Simulation summary

aqueous half-reaction [MoO3Cl]⁻ + H2O + e⁻ ⇌ [MoO2Cl(OH)2]²⁻ by LC-ωPBE-D3(BJ)/SMD//B3LYP-D4 with no outer waters and a literature proton hydration energy (remark: the same calculation in ωB97M-V/SMD missed its lab check; the method's mean absolute error on like measurements is 0.44 V) => standard reduction potential on the SHE scale -0.84 V
the reaction Ir(acac)(CO)2* + H* → Ir(CO)2* + Hacac* on Ir(211), Hacac: acetylacetone (enol), acac: acetylacetonate by harmonic transition-state theory on optB88-vdW//rev-vdW-DF2 (remark: the same calculation in rev-vdW-DF2 missed its lab check on barriers) => log10 of the forward rate coefficient in s⁻¹ per surface site at 200 °C, for unit coverages of the reactants -6.4, log10 of the forward rate coefficient in s⁻¹ per surface site at 300 °C, for unit coverages of the reactants -2.9, log10 of the forward rate coefficient in s⁻¹ per surface site at 400 °C, for unit coverages of the reactants -0.4, lg(k_rev/s⁻¹) at 300 °C, site-normalised, unit coverages -1.7
XeF2 adsorbed on TiN(111) terminated by a complete O layer on the sites of the next N layer, coverage 1.08 per nm², reacted: split into Xe (unbound) and 2 × F (on Ti), 2 Xe-F bonds opened by vdW-DF2 (remark: not checked against measurements; an idealized termination; other products may be lower) => reactive adsorption energy from the gas (negative if exothermic) -8.13 eV
Er-doped m-Hf0.5Zr0.5O2 (P21/c), 6.25 cat% Er, with 1.56% compensating O vacancies, epitaxially strained to the (001) plane of the polar phase at +2% biaxial strain, in its own lowest-energy orientation, single Hf15Zr15Er2O63 SQS by r2SCAN+rVV10 (remark: not checked against measurements) => shortest edge length of the pseudo-cubic unit cell 5.156 Å, second-longest pseudocubic lattice parameter 5.160 Å, longest pseudocubic axis 5.366 Å
c-CCHCHCH(O)CHCH/Mo(110) by rev-vdW-DF2 => net atoms-in-molecules (AIM) charge of the adsorbate -1.94 e, adsorption-induced work function shift Δφ for a surface area of 1.12 nm² per adsorbate -0.50 eV, highest harmonic wavenumber of the adsorbate 3043 cm^-1
InGaZnO4 in P2/m, Al on Zn's site next to a vacancy of Zn, Ga and Zn ordered in rows, charge 0, spin 1/2, about C1 symmetry, nucleus: O with 3 In at 2.10 Å, 3.1 Å from the atom with the most spin by r2SCAN on HSE06 geometries (remark: this charge is never the stable one) => ¹⁷O quadrupolar coupling constant CQ 2.70 MHz, ∫(ρ↑ − ρ↓) dV over the atom's Voronoi cell 0.069 electrons
bare Si(001)-2×1, band of the twist of SiH2 bonded to C and Si (one mode per cell) at the reacting site after the step Si2H6(g) → Si2H5* + H* (at the two atoms of one dimer (bare Si and bare C)), lateral cell size 2.4 nm² by rev-vdW-DF2 (remark: the product may have lower forms) => harmonic vibrational frequency 744 cm^-1
T-phase (P42/nmc) HfO2 (101) film with 8 layers of metal ions and vacuum on both sides, indices referred to a 3.6 × 3.6 × 5.2 Å cell, in-plane lattice parameters optimized, as-cut areas used, clean surfaces by r2SCAN+rVV10 (remark: not checked against measurements; the film left that phase as it relaxed, and what it became depends on the search; the k-mesh can miss a band edge) => IP (average of both sides) 7.15 eV, E_vac − E_CBM averaged over both faces 2.36 eV, computed band gap (counting any surface states) 4.79 eV
upward diffusion of subsurface boron at the Al/Sc-terminated (111) facet of Al3Sc, 1.1 B nm⁻², initial state: lowest-energy site 2.15–4.3 Å deep, final state: lowest-energy site ≤ 2.15 Å deep by rev-vdW-DF2 + harmonic transition-state theory (remark: not checked against measurements; a host atom moved far off its site) => log10 k (k in s⁻¹) at 200 °C -1.5, log10 k (k in s⁻¹) at 300 °C 0.9, log10 k (k in s⁻¹) at 400 °C 2.7
wurtzite GaN with Lu on 33.3% of the cation sites, (0001) film at -2% biaxial strain, one quasi-random Ga32Lu16N48 cell, single domain by r2SCAN+rVV10 => clamped-ion piezoelectric constant e33 -0.91 C/m², internal-relaxation part of the piezoelectric stress coefficient e33 2.07 C/m², frozen-ion elastic constant C33 374 GPa
the asymmetric 44.4° grain boundary (1 -11 5)/(-1 -1 1) (Σ21) in fluorite PtAl2 by LAK + Landauer transport (remark: the same calculation in r2SCAN missed its lab check on pure metals' clean boundaries; may not be converged) => Sharvin-corrected specific resistance 1.01 fΩ m², average electron reflection coefficient, incident from the (1 -11 5) grain 48.0 %, average electron reflection coefficient, incident from the (-1 -1 1) grain 48.4 %, area-normalised Landauer conductance, G/A 0.4782 ×10¹⁵ S/m²
hydroxylated m-ZrO2(-111) with 4.5 bridging OH/nm², reaction [C4H9O]* + Ru(tmm)(CO)3 → [C4H9O]Ru(tmm)(CO)2* + CO (Ru(tmm)(CO)3 = tricarbonyl(trimethylenemethane)ruthenium) at a full inhibitor layer of butanal (bound by butanal + H* → C4H9O*; 3.0 per nm²), lateral cell area 1.33 nm², under 10 Pa of gas by transition-state theory on rev-vdW-DF2//r2SCAN+rVV10 (remark: not checked against measurements; an unconfirmed saddle; with estimated vibrations) => Arrhenius activation energy referenced to the adsorbed state at 250 °C 2.16 eV, log10 of the first-order rate constant for reaction of the adsorbed species, in s⁻¹, at 250 °C -7.6, log kb (base 10, backward reaction, s⁻¹) at 250 °C 12.8, log10 of the reaction probability at 250 °C -21.7
gaseous Mo(CO)4(PF3), name: tetracarbonyl(trifluorophosphine)molybdenum by PBE0-D3(BJ)//ωB97X-D3(BJ) (remark: not checked against measurements) => IE_v 8.64 eV, AIE 8.32 eV, vertical electron affinity 1.90 eV, adiabatic electron affinity EA_ad 2.16 eV, vertical detachment energy (VDE) of the anion 2.46 eV
Rh(CH2CHCH2)(CO) adsorbed on the Al/Rh-terminated RhAl(110) surface by RPBE//rev-vdW-DF2 (remark: the same calculation in rev-vdW-DF2 missed its lab check) => formation energy (reference phases: Rh(s), CH4(g), H2O(g), H2(g)) 4.54 eV
one added water molecule (whole or as two hydroxyls) in amorphous In-Ga-Zn oxide (In:Ga:Zn = 1:2:1), at a site beside a void where it rests at charge 0 as two hydroxyls, with O bonded to In at 2.12 Å, In at 2.13 Å, and O bonded to Ga at 1.92 Å, Ga at 1.99 Å, Fermi level at the conduction band minimum, against water vapour by DFT-r2SCAN (remark: a learned potential made the glass; not checked against measurements, and a related check on crystals missed; without dispersion; one site in one model; includes a lasting rearrangement of the glass) => charged-state formation energy (q = 0) -1.47 eV
an O vacancy in amorphous Ga2O3, 180-atom sample no. 8 by HSE06 (relaxed in HSE06) + transition-state theory with r2SCAN prefactors (remark: a learned potential made the glass; not checked against measurements) => activation energy of the defect diffusion coefficient, charge +2, 100–400 °C 1.32 eV, log D0 (base 10, D0 in cm²/s) from the Arrhenius relation D = D0 exp(-Ea/kT), q = +2, 100 to 400 °C -2.2
gaseous SiHFClI, name: chlorofluoroiodosilane by ωB97M-V//ωB97X-D3(BJ) => silicon 3p content of the orbital containing the added electron in the relaxed negative ion 29 %, iodine 5p content of the orbital containing the added electron in the relaxed negative ion 26 %, silicon 3s content of the orbital containing the added electron in the relaxed negative ion 22 %, chlorine 3p content of the orbital containing the added electron in the relaxed negative ion 12 %, weight of the relaxed anion's excess-electron orbital outside the span of the occupied free-atom shells 4 %, rms radius of the anion orbital holding the extra electron after geometry relaxation 2.3 Å
second transition state in the aqueous oxidation of the Si-Si bond of SiH2(OH)-SiH(SiH3)2 (a cluster model of silicon) by H2O2, 3 further explicit waters, etchant at 1 mol/L, multistep oxidation; at this point: 2 H transfers by ωB97M-V/SMD//B3LYP-D4 => Si-Si Wiberg bond order (bond to the leaving group) 0.92, intrinsic atomic orbital (IAO) charge on the Si center 0.88 e, IAO charge on the leaving Si -0.04 e
pair of neutral Ca and Ba atoms in vacuum, lowest-energy state found, μ > 0 for Ba(δ+) polarity by scalar-relativistic r2SCAN => μ at 0.25 Å separation -0.08 D, μ at 0.3 Å separation 2.13 D, μ at 0.35 Å separation -0.55 D, μ at 0.4 Å separation -1.72 D, μ at 0.45 Å separation -1.55 D, μ at 0.5 Å separation -0.08 D
layered hexagonal (held flat) GaN with Ca on 4.17% of the cation sites and Nb on 2.08% of the cation sites, stress-free, one quasi-random Ga45Ca2NbN48 cell by DFT-r2SCAN (remark: the same calculation in HSE06 missed its lab check) => computed band gap (counting any defect levels) 1.77 eV
Ga-Zn-O in the amorphous phase (Ga:Zn at. ratio 1:1), O atom (bonded to 2 Ga and 1 Zn; 3.52 Å from the defect) at an O vacancy holding one H (charge +1; as H on metal; the missing O was bonded to 2 Ga and 1 Zn; nearest metals Zn at 1.9 Å, Ga at 2.1 Å, Ga at 2.2 Å, Ga at 3.2 Å and Zn at 3.2 Å) by LAK on r2SCAN geometries (remark: such values missed their lab check; a learned potential made the glass) => ¹⁷O C_Q 4.71 MHz
amorphous phase of In-Ga-Zn-O with 10:1:1 cation stoichiometry, O atom (neighbours In at 2.09 Å (which has 5 O), In at 2.15 Å (5 O), In at 2.31 Å (5 O), In at 2.51 Å (5 O); 2.47 Å from the defect) at an O vacancy (charge +2; the missing O was bonded to 4 In; nearest metals In at 2.2 Å, In at 2.5 Å, In at 2.6 Å, In at 2.6 Å and In at 3.7 Å) by r2SCAN ΔSCF (remark: not checked against measurements; a learned potential made the glass; without the cell's charged background, about 0.2 eV higher per unit of positive charge) => O 1s core-level binding energy shift relative to the O average in the defect-free film 0.52 eV
amorphous TiO2 film surface with an areal OH density of 4.1/nm², reaction O-H* + HfCp(OMe)3 → O-Hf(OMe)3* + CpH (HfCp(OMe)3 = (cyclopentadienyl)trimethoxohafnium), lateral cell area 1.46 nm², under 10 Pa of gas by transition-state theory on HSE06-D3(BJ)//r2SCAN+rVV10 (remark: r2SCAN+rVV10 missed its lab check on sticking probabilities; a higher saddle may lie on the way; one patch of a glass that a learned potential made; with estimated vibrations) => log10 of the first-order rate constant for reaction of the adsorbed species, in s⁻¹, at 250 °C 4.0
Si-Si cleavage by F⁻(aq) in SiGeSn modeled as the Si(SiH3)(SnH3)(OH)-SiH3 cluster, 3 additional explicit water molecules, 1 M etchant, associative mechanism by PBE0-D3(BJ)/SMD//B3LYP-D4 (remark: this method missed its lab check; the change with temperature is unreliable) => log₁₀(k_TST/s⁻¹) per bond (80 °C, [etchant] = 1 M) -0.1